Simulation summary

Crystal, System, Theory, Remark, Result
isolated O⁰–Zn⁰ atom pair, "lowest-energy state found, with respect to the isolated atoms", scalar-relativistic CCSD(T), not checked against measurements, interaction energy (0.9 Å apart) 51.14 eV; interaction energy (1 Å apart) 29.76 eV; interaction energy (1.1 Å apart) 16.44 eV; interaction energy (1.2 Å apart) 8.308 eV; interaction energy (1.3 Å apart) 3.497 eV; interaction energy (1.4 Å apart) 0.777 eV
isolated Ar⁰–Pt⁰ atom pair, "lowest-energy state found, with respect to the isolated atoms", scalar-relativistic PBE0, not checked against measurements, interaction energy (0.7 Å apart) 635.5 eV; interaction energy (0.8 Å apart) 378.8 eV; interaction energy (0.9 Å apart) 229.0 eV
isolated Si⁰–Cs⁰ atom pair, "lowest-energy state found, with respect to the isolated atoms", scalar-relativistic ωB97M-V, not checked against measurements, interaction energy (1.2 Å apart) 75.50 eV; interaction energy (1.3 Å apart) 52.93 eV; interaction energy (1.4 Å apart) 36.73 eV; interaction energy (1.5 Å apart) 25.28 eV; interaction energy (1.6 Å apart) 17.29 eV; interaction energy (1.8 Å apart) 7.947 eV
isolated Ge⁰–Re⁰ atom pair, "lowest-energy state found, with respect to the isolated atoms", scalar-relativistic Hartree-Fock, not checked against measurements, interaction energy (0.8 Å apart) 479.3 eV; interaction energy (0.9 Å apart) 293.5 eV
isolated In⁰–Hf⁰ atom pair, "lowest-energy state found, with respect to the isolated atoms", scalar-relativistic CCSD(T), not checked against measurements, interaction energy (0.45 Å apart) 5429.6 eV; interaction energy (1 Å apart) 262.7 eV
isolated Co⁰–Pd⁰ atom pair, "lowest-energy state found, with respect to the isolated atoms", scalar-relativistic CCSD(T), "not checked against measurements; less sure, as one determinant describes the pair poorly", interaction energy (1.5 Å apart) 10.01 eV; interaction energy (1.6 Å apart) 5.366 eV
an isolated pair of neutral Ca and Te atoms, "lowest electronic state found, relative to the separate atoms", scalar-relativistic MP2, not checked against measurements, interaction energy (1.2 Å apart) 85.03 eV; interaction energy (1.3 Å apart) 58.10 eV; interaction energy (1.4 Å apart) 39.58 eV; interaction energy (1.5 Å apart) 27.28 eV; interaction energy (1.6 Å apart) 19.12 eV; interaction energy (1.8 Å apart) 8.164 eV
an isolated pair of neutral Fe and Pt atoms, "lowest electronic state found, relative to the separate atoms", scalar-relativistic ωB97M-V, not checked against measurements, interaction energy (0.7 Å apart) 733.5 eV; interaction energy (0.8 Å apart) 414.9 eV; interaction energy (0.9 Å apart) 243.2 eV
isolated Rh⁰–Cd⁰ atom pair, "lowest-energy state found, with respect to the isolated atoms", scalar-relativistic CCSD(T), not checked against measurements, interaction energy (1.5 Å apart) 27.71 eV; interaction energy (1.6 Å apart) 17.77 eV; interaction energy (1.8 Å apart) 6.893 eV; interaction energy (2 Å apart) 1.999 eV; interaction energy (2.2 Å apart) 0.033 eV; interaction energy (2.4 Å apart) -0.572 eV
isolated Rh⁰–Hg⁰ atom pair, "lowest-energy state found, with respect to the isolated atoms", scalar-relativistic ωB97M-V, not checked against measurements, interaction energy (0.9 Å apart) 454.5 eV; interaction energy (1 Å apart) 284.9 eV; interaction energy (1.1 Å apart) 184.1 eV; interaction energy (1.2 Å apart) 120.2 eV; interaction energy (1.3 Å apart) 78.93 eV; interaction energy (1.4 Å apart) 51.82 eV
isolated F⁰–Ru⁰ atom pair, "lowest-energy state found, with respect to the isolated atoms", scalar-relativistic CCSD(T), not checked against measurements, interaction energy (0.7 Å apart) 233.0 eV; interaction energy (0.8 Å apart) 132.8 eV; interaction energy (0.9 Å apart) 78.61 eV; interaction energy (1 Å apart) 46.96 eV; interaction energy (1.1 Å apart) 27.30 eV; interaction energy (1.2 Å apart) 14.99 eV
isolated Ti⁰–Pt⁰ atom pair, "lowest-energy state found, with respect to the isolated atoms", scalar-relativistic ωB97M-V, "not checked against measurements; lacks spin-orbit coupling, which matters here", interaction energy (1 Å apart) 142.3 eV; interaction energy (1.1 Å apart) 86.37 eV; interaction energy (1.2 Å apart) 52.20 eV; interaction energy (1.3 Å apart) 30.78 eV; interaction energy (1.4 Å apart) 17.14 eV; interaction energy (1.5 Å apart) 8.720 eV
an isolated pair of neutral Cr and Tl atoms, "lowest electronic state found, relative to the separate atoms", scalar-relativistic LDA, not checked against measurements, interaction energy (0.3 Å apart) 10708.8 eV; interaction energy (0.35 Å apart) 7115.9 eV; interaction energy (0.4 Å apart) 4847.4 eV; interaction energy (0.45 Å apart) 3418.2 eV; interaction energy (0.5 Å apart) 2480.1 eV; interaction energy (0.6 Å apart) 1359.2 eV
isolated Mn⁰–Cs⁰ atom pair, "lowest-energy state found, with respect to the isolated atoms", scalar-relativistic CCSD(T), "not checked against measurements; less sure, as one determinant describes the pair poorly", interaction energy (1.6 Å apart) 16.06 eV; interaction energy (1.8 Å apart) 8.329 eV; interaction energy (2 Å apart) 4.755 eV; interaction energy (2.2 Å apart) 3.028 eV; interaction energy (2.4 Å apart) 2.107 eV; interaction energy (2.6 Å apart) 1.524 eV
an isolated pair of neutral Be and Si atoms, "lowest electronic state found, relative to the separate atoms", scalar-relativistic Hartree-Fock, not checked against measurements, interaction energy (0.6 Å apart) 113.6 eV; interaction energy (0.7 Å apart) 71.07 eV; interaction energy (0.8 Å apart) 47.32 eV; interaction energy (0.9 Å apart) 33.17 eV; interaction energy (1 Å apart) 24.03 eV; interaction energy (1.1 Å apart) 17.43 eV
isolated Li⁰–Os⁰ atom pair, "lowest-energy state found, with respect to the isolated atoms", scalar-relativistic Hartree-Fock, not checked against measurements, interaction energy (0.4 Å apart) 713.9 eV; interaction energy (0.45 Å apart) 512.0 eV; interaction energy (0.5 Å apart) 374.1 eV; interaction energy (0.6 Å apart) 210.5 eV